- C15 V2Ta, (111)-plane biaxial strain: +1.6%, cell clamped out of plane: hybrid DFT (HSE06) lowest ω_opt(Γ) (< 0 if imaginary) -86.32 cm-1
- rock-salt SrO [Fm-3m], -2.4% biaxial strain in the (110) plane: DFT (r2SCAN) crystallographic density Dx 5.146 g/cc, average nearest-neighbor distance 2.523 Å, minimum first-shell coordination distance d_min of O 2.523 Å, maximum distance from O to its first-shell neighbors 2.575 Å, strain along the (110) plane normal 1.636 %; vs measured: unstrained SrO (rock-salt, Fm-3m): density 5.1 g/cm³
- MgZn2S2Se [I-4m2]: DFT-LDA bulk modulus B 76 GPa
- Zn2PtSc [Fm-3m, no. 225]: optB86b-vdW density of states within about 0.2 eV of the Fermi energy 0.361 states/eV per atom, Fermi velocity averaged over the Fermi surface 6.444 10⁵ m/s
- GaNi2Zn [P4/mmm, no. 123]: DFT (PBEsol) volume per atom 12 Å^3/atom
- Hg2Mg2STe2Se [Amm2]: DFT (r2SCAN) (remark: without LO-TO splitting) ω_max(Γ) 312 cm-1
- CsIBr2 [R-3m, no. 166]: AM05 lowest ω_opt(Γ) (< 0 if imaginary) 29.72 cm-1
- Ga2NbZr3N2 [P3m1, no. 156]: SevenNet-0 (machine-learned potential) (remark: without LO-TO splitting) ω_max(Γ) 484 cm-1
- RbMgTlF4 [I4mm], -1.2% biaxial strain in the (001) plane: hybrid DFT (HSE06) calculated smallest direct gap 5.258 eV
- ordered Zn0.5Hg0.5SnO3 [R3, no. 146], cell parameters taken from ZnHgPb2O6: DFT (r2SCAN) average nearest-neighbor distance 2.138 Å, mean Sn-site bond distance (CN = 6) 2.143 Å
- WAlInO6 [P-31c, no. 163]: MACE-MPA-0 (machine-learned potential) polycrystalline shear modulus in the Voigt-Reuss-Hill approximation 75.86 GPa, Young's modulus E in the Hill approximation 196.3 GPa, elastic stiffness coefficient c11 312.4 GPa, elastic stiffness coefficient c12 130.3 GPa, elastic stiffness coefficient c13 97.18 GPa, elastic stiffness coefficient c33 199.7 GPa
- Cu2BaGeS3Se [P1, no. 1], (100) in-plane biaxial strain of +2%: r2SCAN0 calculated smallest direct gap 2.936 eV
- Pd6MgCa [P4/mmm, no. 123]: DFT (PBEsol) formation energy from the elements -0.5 eV per atom
- NiMoNb2 [P4/mmm, no. 123]: DFT (PBEsol) Debye characteristic temperature from elastic data 353.3 K
- AlB2N3 [P3m1], +2% biaxial strain in the (11-20) plane: hybrid DFT (HSE06) calculated smallest direct gap 5.516 eV
- MgGa2SnN4 [Pmm2]: DFT (PBEsol) CBM effective mass 0.11 m_e